Calculated properties

According to r2SCAN+rVV10, the reaction SiMe2(NMe2)2 → SiMe2(NMe2)* + NMe2* (SiMe2(NMe2)2 = bis(dimethylamino)dimethylsilane) on clean c-TaN(100), distorted (cell footprint 1.54 nm²) (remark: not checked against measurements; a structure isn't fully relaxed; the ideal slab's distortion is peculiar to this cell) has a reaction energy to the adsorbed products, relative to the separated reactants of -2.47 eV. According to r2SCAN+rVV10, the reaction MoCl5 → MoCl4* + Cl* at a full inhibitor layer of ethanethiol (bound by EtSH → C2H5S* + ½ H2; 5.0 per nm²), less one molecule per cell, on bare TiN(100) (1.78 nm² cell) (remark: not checked against measurements) has a reaction energy to the adsorbed products, relative to the separated reactants of -3.46 eV. At the rev-vdW-DF2//r2SCAN+rVV10 level, the reaction Hf(NMe2)4 → C8H23HfN4* + H* (by C-H scission; Hf(NMe2)4 = tetrakis(dimethylamido)hafnium) at a full inhibitor layer of diethyl disulfide (bound by Et2S2 → 2 C2H5S*; 2.5 per nm²), less one molecule per cell, on Ru(0001) (clean surface) (cell footprint 1.57 nm²) (remark: not checked against measurements; no path to this product was searched) shows a reaction energy to the adsorbed products, relative to the separated reactants of -1.24 eV. According to r2SCAN+rVV10, the reaction Mo(PhEt)(PhEt·H)* + H2 → Mo(PhEt·H)(H2)* + PhEt (with the co-reactant's H-H bond parted) on O-Mo(PhEt)(PhEt·H)*-modified a-TiO2 (4.1 OH per square nanometre), the chemisorbed product of O-H* + Mo(PhEt)2 → O-Mo(PhEt)(PhEt·H)* (cell footprint 1.46 nm²) (remark: not checked against measurements; one patch of a glass that a learned potential made; the precursor's own reaction is doubtful) has a reaction energy from the separated reactants to the separated products of 0.97 eV. According to optB88-vdW//r2SCAN+rVV10, the reaction MoF6 → MoF4* + F* + F* at a full inhibitor layer of pyridine (bound by pyridine → C5H4N* + ½ H2; 4.6 per nm²) on Mo(110) (clean surface) (cell footprint 1.54 nm²) (remark: not checked against measurements; the inhibitors move aside, over an unknown barrier) has a reaction energy to the adsorbed products, relative to the separated reactants of -1.86 eV. At the rev-vdW-DF2//r2SCAN+rVV10 level, the reaction Si3H8 → SiH2(SiH3)* + SiH3* (opening one of the surface's Si-Si bonds) on Si(110) slab with one H adsorbed on each Si atom of the top layer (cell footprint 1.25 nm²) (remark: not checked against measurements) shows an energy of the adsorbed products relative to the separated reactants, with surface annealing of 0.69 eV. At the HSE06-D3(BJ)//r2SCAN+rVV10 level, the reaction C2H5O* + H2 → EtOH + H* at a full inhibitor layer of ethanol (bound by EtOH + OH* → C2H5O* + H2O; 4.7 per nm²) on amorphous Ta2O5 with 4.7 OH per nm² (1.27 nm² cell) (remark: r2SCAN+rVV10 missed its lab check on layers' densities and losses; one patch of a glass that a learned potential made; the slab has a lower form) shows a reaction energy to the adsorbed products, relative to the separated reactants of 1.09 eV, a reaction energy from the separated reactants to the separated products of 1.75 eV and a gaseous product desorption energy of 0.66 eV. According to rev-vdW-DF2//r2SCAN+rVV10, the reaction O-[C3H9Si]* + NiCp2 → O-Ni(C5H5)* + [C3H9Si]C5H5 (NiCp2 = bis(cyclopentadienyl)nickel) at a full inhibitor layer of (dimethylamino)trimethylsilane (bound by SiMe3(NMe2) + H* → SiC3H9* + C2H7N; 2.8 per nm²), less one molecule per cell, on amorphous SiO2 with 4.1 OH per nm² (1.45 nm² cell) (remark: not checked against measurements; includes a rearrangement of the surface; one patch of a glass that a learned potential made; the slab has a lower form) has a reaction energy from the separated reactants to the separated products of 1.80 eV. According to optB88-vdW//r2SCAN+rVV10, the reaction N-H* + Ru(tmm)(CO)3 → N-Ru(CO)3(tmm·H)* (Ru(tmm)(CO)3 = tricarbonyl(trimethylenemethane)ruthenium) at a full inhibitor layer of phenol (bound by phenol → C6H5O* + H*; 1.7 per nm²) on amorphous Si3N4 film surface with NH2 and NH site densities of 4.3 and 4.3 nm⁻², respectively (cell footprint 1.16 nm²) (remark: not checked against measurements; its edge-sharing tetrahedra may be unusually reactive; one patch of a glass that a learned potential made; the slab has a lower form) has a reaction energy to the adsorbed products, relative to the separated reactants of 0.05 eV. At the rev-vdW-DF2//r2SCAN+rVV10 level, the reaction [C5H14NSi]* + HfCl4 → Cl* + [C5H14NSi]HfCl3* at a full inhibitor layer of (dimethylamino)trimethylsilane (bound by SiMe3(NMe2) → SiC5H14N* + ½ H2; 1.9 per nm²) on bare Cu(110) (1.08 nm² cell) (remark: not checked against measurements) shows a reaction energy to the adsorbed products, relative to the separated reactants of -0.86 eV. At the ωB97M-V//r2SCAN+rVV10 level, the reaction Ru(PhEt)(Et-chd·H)* + H2 → RuH(PhEt)* + Et-chd·H2 on amorphous HfO2 with 6.7 OH per nm², carrying the product of O-H* + Ru(PhEt)(Et-chd) → O-Ru(PhEt)(Et-chd·H)* (1.19 nm² cell) (remark: not checked against measurements; one patch of a glass that a learned potential made; the precursor's own reaction is doubtful) shows a reaction energy to the adsorbed products, relative to the separated reactants of 0.58 eV, a reaction energy from the separated reactants to the separated products of 0.89 eV and a gaseous product desorption energy of 0.32 eV. According to optB88-vdW//r2SCAN+rVV10, the reaction Hf(NMe2)4 → C8H23HfN4* + H* (by C-H scission; Hf(NMe2)4 = tetrakis(dimethylamido)hafnium) at a full inhibitor layer of phenol (bound by phenol → C6H5O* + ½ H2; 2.7 per nm²) on W(110) (clean surface) (cell footprint 1.48 nm²) (remark: not checked against measurements; a product has no bond to the surface, and might desorb) has a reaction energy to the adsorbed products, relative to the separated reactants of -0.48 eV. According to HSE06-D3(BJ)//r2SCAN+rVV10, the reaction Ge-H* + MoO2Cl2 → Ge-Cl* + MoHO2Cl on H-terminated Si0.5Ge0.5(100)-(2×1) (one H per dimer atom) (cell footprint 1.22 nm²) (remark: not checked against measurements; one random arrangement of the alloy) has a reaction energy to the adsorbed products, relative to the separated reactants of -0.10 eV, a reaction energy from the separated reactants to the separated products of 0.55 eV and a gaseous product desorption energy of 0.65 eV. At the HSE06-D3(BJ)//r2SCAN+rVV10 level, the reaction O-H* + MoOCl4 → O-MoOCl3* + HCl on hydroxylated rutile SnO2 (110) slab with 4.7 terminal OH/nm² and 4.7 bridging OH/nm² (cell footprint 1.29 nm²) (remark: not checked against measurements; other bonds change too; sensitive to the slab's thickness) shows a reaction energy to the adsorbed products, relative to the separated reactants of -0.98 eV, a reaction energy from the separated reactants to the separated products of -0.47 eV and a gaseous product desorption energy of 0.51 eV. According to RPBE//r2SCAN+rVV10, the reaction C5H7O2* + H2O → Hacac + OH* at a full inhibitor layer of acetylacetone (enol) (bound by Hacac + OH* → C5H7O2* + H2O; 2.5 per nm²) on OH-terminated disordered RuO2 layer on Ru(0001) at 3.8 OH/nm², modelling native ruthenium oxide (cell footprint 1.57 nm²) (remark: r2SCAN+rVV10 missed its lab check on layers' densities and losses; its electronic state is in doubt; one patch of a glass that a learned potential made) has a reaction energy from the separated reactants to the separated products of -0.52 eV and a reaction energy including product desorption, relative to the separated reactants, with the surface annealed of -0.75 eV. At the rev-vdW-DF2//r2SCAN+rVV10 level, the reaction Ru(chd)(CO)2* + H2 → Ru(chd)(CO)(H2)* + CO on amorphous MoO3 with 4.1 OH per nm² (a model of molybdenum's native oxide), carrying the product of Ru(chd)(CO)3 → Ru(chd)(CO)2* + CO (cell footprint 1.46 nm²) (remark: not checked against measurements; one patch of a glass that a learned potential made; the precursor's own reaction is doubtful) shows a reaction energy from the separated reactants to the separated products of 1.24 eV. According to optB88-vdW//r2SCAN+rVV10, the reaction Ru(EtCp)2 → Ru(EtCp)* + EtCp* (Ru(EtCp)2 = bis(ethylcyclopentadienyl)ruthenium) at a full inhibitor layer of (dimethylamino)trimethylsilane (bound by SiMe3(NMe2) → SiC5H14N* + ½ H2; 1.9 per nm²) on Ir(111) (clean surface) (cell footprint 1.59 nm²) (remark: not checked against measurements; the inhibitors move aside, over an unknown barrier) has a reaction energy to the adsorbed products, relative to the separated reactants of 1.59 eV. At the optB88-vdW//r2SCAN+rVV10 level, the reaction MoF6 → MoF5* + F* (with one of the surface's O pulled off it and onto the Mo) on amorphous InGaZnO4 with 6.9 OH per nm² (1.16 nm² cell) (remark: not checked against measurements; one patch of a glass that a learned potential made; other bonds change too; the slab has a lower form) shows a reaction energy to the adsorbed products, relative to the separated reactants of -2.04 eV. According to ωB97M-V//r2SCAN+rVV10, the reaction Ru(chd)(CO)2* + H2 → Ru(chd)(CO)(H2)* + CO on amorphous Al2O3 with 7.2 OH/nm² after Ru(chd)(CO)3 → Ru(chd)(CO)2* + CO (cell footprint 1.11 nm²) (remark: not checked against measurements; one patch of a glass that a learned potential made; the slab has a lower form) has a reaction energy to the adsorbed products, relative to the separated reactants of 0.76 eV, a reaction energy from the separated reactants to the separated products of 0.96 eV and a gaseous product desorption energy of 0.20 eV. At the rev-vdW-DF2//r2SCAN+rVV10 level, the reaction Ru(tmm)(CO)3 → Ru(tmm)(CO)2* + CO* (Ru(tmm)(CO)3 = tricarbonyl(trimethylenemethane)ruthenium) at a full inhibitor layer of butanal (bound by butanal → C4H7O* + ½ H2; 6.1 per nm²), less one molecule per cell, on Co(0001) (clean surface) (cell footprint 1.47 nm²) (remark: not checked against measurements; a spectator ligand has slipped on or left its metal; the inhibitors move aside, over an unknown barrier; the reference layer relaxed to a lower form) shows a reaction energy to the adsorbed products, relative to the separated reactants of 0.74 eV. At the HSE06-D3(BJ)//r2SCAN+rVV10 level, the reaction Si-H* + Hf(MeCp)2Me(OMe) → Si-Hf(MeCp)2(OMe)* + CH4 (Hf(MeCp)2Me(OMe) = methoxo(methyl)bis(methylcyclopentadienyl)hafnium) on H-passivated 4H-SiC(0001) with one H atom per top-layer Si (cell footprint 0.98 nm²) (remark: not checked against measurements; on the hexagonally stacked one of this polytype's two terraces) shows a reaction energy to the adsorbed products, relative to the separated reactants of -0.28 eV, a reaction energy from the separated reactants to the separated products of -0.07 eV and a gaseous product desorption energy of 0.21 eV. At the rev-vdW-DF2//r2SCAN+rVV10 level, the reaction O-[C3H9Si]* + Hf(NMe2)4 → O-Hf(NMe2)3* + [C3H9Si]NMe2 (Hf(NMe2)4 = tetrakis(dimethylamido)hafnium) at a full inhibitor layer of (dimethylamino)trimethylsilane (bound by SiMe3(NMe2) + H* → SiC3H9* + C2H7N; 2.5 per nm²) on a-Si2N2O (NH2: 1.7 nm⁻², OH: 3.4 nm⁻², NH: 3.4 nm⁻²) (cell footprint 1.18 nm²) (remark: not checked against measurements; its edge-sharing tetrahedra may be unusually reactive; one patch of a glass that a learned potential made; the slab has a lower form) shows a reaction energy to the adsorbed products, relative to the separated reactants of 1.64 eV and a reaction energy from the separated reactants to the separated products of -0.18 eV. According to optB88-vdW//r2SCAN+rVV10, the reaction [C2H5O]* + Hf(NMe2)4 → NMe2* + [C2H5O]Hf(NMe2)3 (Hf(NMe2)4 = tetrakis(dimethylamido)hafnium) at a full inhibitor layer of ethanol (bound by EtOH + OH* → C2H5O* + H2O; 5.7 per nm²), less one molecule per cell, on wurtzite CoO(0001) with 5.7 bridging OH per nm² (a model of cobalt's native oxide) (1.40 nm² cell) (remark: not checked against measurements; in the adsorbed product the ligand only bridges to the surface; other bonds change too; this method nearly closes the oxide's gap) has a reaction energy to the adsorbed products, relative to the separated reactants of -0.35 eV. According to optB88-vdW//r2SCAN+rVV10, the reaction RuO4 → RuO3* + O* (with further changes of bonds) on clean CoSi2(111) terminated by a Si-Co-Si trilayer (cell footprint 1.10 nm²) (remark: not checked against measurements; other bonds change too) has a reaction energy to the adsorbed products, relative to the separated reactants of -6.98 eV. According to optB88-vdW//r2SCAN+rVV10, the reaction RuCp2 → Ru(C5H5)* + C5H5* (RuCp2 = bis(cyclopentadienyl)ruthenium) on hydroxylated wurtzite ZnO(0001), with 5.6 bridging OH per nm² (1.08 nm² cell) (remark: not checked against measurements; the polar slab has an unscreened field) has a reaction energy to the adsorbed products, relative to the separated reactants of 0.52 eV.